Calculated properties

AlBO3 (C2/c, monoclinic) by MPB, on r²SCAN with the gap of HSE06 => min. wavelength for anomalous dispersion (negative β2) in a waveguide 446 nm
LiAgS (R-3m, rhombohedral) by r²SCAN+D4 with the gap of HSE06 => min. wavelength for anomalous dispersion (negative β2) in a waveguide 1024 nm
Lu2ScGaO6 (P21/c, monoclinic) by MPB, on r²SCAN with the gap of HSE06 => min. wavelength for anomalous dispersion (negative β2) in a waveguide 517 nm
La2Y2Hf3O12 (P-1, triclinic) by MPB, on r²SCAN with the gap of HSE06 => min. wavelength for anomalous dispersion (negative β2) in a waveguide 551 nm
rhombohedral LaAlO3 (R-3c, rhombohedral) by MPB, on r²SCAN with the gap of HSE06 => min. wavelength for anomalous dispersion (negative β2) in a waveguide 526 nm
Sr6La2Al5Ta3O24 (R-3m) by MPB, on r²SCAN with the gap of HSE06 => min. wavelength for anomalous dispersion (negative β2) in a waveguide 576 nm
SnGe2O6 (P42/mnm, tetragonal) by MPB, on r²SCAN with the gap of HSE06 => min. wavelength for anomalous dispersion (negative β2) in a waveguide 540 nm
La3ScO6 (R-3, rhombohedral) by MPB, on r²SCAN with the gap of HSE06 => min. wavelength for anomalous dispersion (negative β2) in a waveguide 595 nm